Calculated properties

1. CuGe2SiP4 (#121): r2SCAN zz component of the Cu electric-field-gradient tensor in its principal axis system 0.94 ×10²¹ V/m², Cu-site field-gradient asymmetry parameter 0.00, magnitude of the Cu quadrupole coupling constant 4.98 MHz, maximum copper nuclear quadrupole resonance (NQR) frequency 2.49 MHz, zz component of the Ge electric-field-gradient tensor in its principal axis system -0.80 ×10²¹ V/m², Ge-site field-gradient asymmetry parameter 0.00